| Crystal | Symmetry | System | Method | Remark | Result |
|---|---|---|---|---|---|
| trigonal Sr₃Fe₂CoO₉ (strontium iron cobalt oxide) | P3̄m1 | lanthanum-on-strontium substitution (site 1 of 2), 1 in every 9 substituted | DFT-r2SCAN | - | substitution energy E_sub -3.17 eV |
| L12 Al₃Ti | Pm3̄m | indium-on-titanium substitution, 1 in every 8 substituted | DFT-r2SCAN | - | unit-cell edge length a 3.990 Å; ⟨d⟩ from the doped site to its 12 NNs 2.870 Å; relative change in volume per atom 2.556 % |
| tetragonal ClNU | P4/nmm | tantalum-on-uranium substitution, 1 in every 8 substituted | MVS | - | cell spin magnetic moment 15 Bohr magnetons; largest local spin magnetic moment μ_spin 2.045 Bohr magnetons |
| tetragonal GeNSc₃ | P4/mbm | - | DFT-PBEsol | without LO-TO splitting | highest phonon wavenumber at q = 0 (without LO–TO splitting) 531 cm-1 |
| RbScTl2I6 | R3 | Pb substituting for Tl (site 1 of 2), 1 in 6 | DFT-r2SCAN | - | unit-cell edge length a 8.407 Å; unit cell dimension c 22.46 Å; ⟨d⟩ from the doped site to its 6 NNs 3.272 Å; relative change in volume per atom -1.909 % |
| intermetallic CaAu₂GaAl | - | (100)-cut slab, ~8 Å thick, outermost Al replaced by Zn | DFT-HSE06 | - | calculated bandgap energy 0.00 eV |
| cubic Ca₂RuAlO₆ (calcium ruthenium aluminum oxide) | Fm3̄m | - | DFT-PBEsol | not the ground state; doubtful | formation energy -2.37 eV per atom |
| (110) tetragonal GeMgN₂ surface | I4̄2d | 6.6 Å slab | rev-vdW-DF2 | - | electron affinity 3.77 eV |
| hexagonal intermetallic V₃Pd₄ | P6/mmm | neutral palladium vacancy (14-fold site), cell size N_atoms = 28 | DFT-r2SCAN | - | mean radial shift ⟨Δr⟩ of the defect's first neighbours (negative if inward) -0.029 Å; maximum host-atom displacement 0.201 Å |
| orthorhombic BaCdO₂ (barium cadmium oxide) | Pnma | (001) slab, 6.0 Å slab | DFT-HSE06 | - | electron affinity 2.80 eV |
| (100) orthorhombic GaInPSb surface | Pmm2 | 18.9 Å slab | rev-vdW-DF2 | - | valence band maximum below the vacuum level 4.48 eV |
| trigonal Pt₅Se₉Te | P3m1 | neutral selenium vacancy (site 3 of 9), cell size N_atoms = 45 | r2SCAN+D3(BJ) | - | mean radial shift ⟨Δr⟩ of the defect's first neighbours (negative if inward) 0.032 Å; maximum host-atom displacement 0.072 Å |